When TaTi2Fe3As3 (space group Amm2) is calculated with PBEsol, the average distance from Ta to its 15 nearest neighbors is 2.853 Å.